First-principles data

CHC adsorbed on Ru(0001) was studied in RPBE//rev-vdW-DF2 (remark: the same calculation in rev-vdW-DF2 missed its lab check), where its energy of formation from CH₄(g) and H₂(g) equals 2.58 eV.
gaseous SiCl3 (name: silicon trichloride) was studied in ωB97M-V without VV10//ωB97X-D3(BJ) (remark: not checked against measurements), where its static electronic polarizability (α_xx + α_yy + α_zz)/3 equals 10.3 Å3.
O₂ on unpassivated, bare Al(111) (coverage 0.91 per nm², reacted: split into 2 × O (on Al), 1 O-O bond opened) was studied in RPBE, where its shortest adsorbate–surface O–Al distance equals 1.86 angstrom.
Within scalar-relativistic r²SCAN, an isolated pair of neutral N and Ir atoms (lowest electronic state found, spin-unrestricted) is found to have a net number of unpaired spins at a separation of 0.2 Å of 2, a net number of unpaired spins at a separation of 0.25 Å of 2, a net number of unpaired spins at a separation of 0.3 Å of 2, a net number of unpaired spins at a separation of 0.35 Å of 2, a net number of unpaired spins at a separation of 0.4 Å of 2 and a net number of unpaired spins at a separation of 0.45 Å of 2.
Within binary-encounter-Bethe (BEB) theory on Hartree-Fock orbitals with an ωB97M-V threshold, gaseous NbI5 (name: niobium pentaiodide) (remark: not checked against measurements; its ionization threshold is unsure; Hartree-Fock's electronic state may differ from DFT's) is found to have a peak total electron-impact ionisation cross-section of 29.8 Å² and an electron ionization (EI) cross-section peak energy of 55 eV.
the gas-phase dissociative electron attachment e⁻ + GaH2Ph → GaHPh⁻ + H was studied in CCSD(T)//ωB97X-D3(BJ) (remark: not checked against measurements), where its thermochemical onset at 0 K equals 2.08 eV.
the gas-phase dissociative electron attachment e⁻ + InMe(OH)2 → InMe(OH)⁻ + OH was studied in CCSD(T)//ωB97X-D3(BJ) (remark: not checked against measurements), where its thermochemical onset at 0 K equals 2.10 eV.
The C_{O}–Ge_{Si} complex in alpha-quartz SiO₂ (charge 0, spin 1, about C1 symmetry, nucleus: Si with 3 O at 1.60 to 1.62 Å and 1 C at 1.79 Å, 1.79 Å from the atom with the most spin) was studied in HSE06 hybrid DFT (remark: the isotropic part lacks core polarization), where its A_iso(²⁹Si) equals 23.7 MHz and its A_dip(²⁹Si) (A∥ = A_iso + 2A_dip) equals -1.75 MHz.
Within HSE06 hybrid DFT, an O vacancy near the interface of Hf₀.₅Zr₀.₅O₂/SiO₂ on the Si(001) substrate (2.2 Å deep in a-SiO₂ from interface 1 with the top (001) surface of Si, 2-fold Si-coordinated site) (remark: one site in one model; one charge is only metastable; not converged with the cell's size; this method missed its lab check) is found to have a (+2/+1) charge transition level above the Si VBM of -0.96 eV, a (+2/+1) charge transition level below the CBM of Si of 2.08 eV, an E_t − E_v (+2/+1), a-SiO₂ of 2.84 eV, an E_CBM(a-SiO₂) − ε(+2/+1) of 4.63 eV, an E_t − E_v (+2/+1), a-Hf₀.₅Zr₀.₅O₂ of 2.15 eV and an E_CBM(a-Hf₀.₅Zr₀.₅O₂) − ε(+2/+1) of 3.16 eV.
lanthanum rhodium silicide (LaRh₃Si₂) (space group P6/mmm, No. 191) was studied in r2SCAN meta-GGA, where its a equals 5.623 angstrom and its cell length c equals 3.637 angstrom.
Within RPBE on r²SCAN geometries, the extrinsic stacking fault on (111) in Pb (space group Fm-3m) (remark: not checked against measurements) is found to have a planar fault energy of 50.4 mJ/m².
Within r²SCAN+rVV10, W_6 on clean α-MoO₃(010) (lowest-energy non-flat-lying structure) (remark: an atom lies within the surface) is found to have a r_min(W-W) within the cluster of 2.40 angstrom, a d_min(O_surf) of 1.84 angstrom, a sum of the Bader charges of the cluster atoms of 6.80 e, a Σm_Hirshfeld over the cluster atoms (spin only) of 0.2 μB and a cluster–support adhesion energy, E_adh (gas-phase cluster fixed in the adsorbed geometry as reference, positive for binding) of 21.28 eV.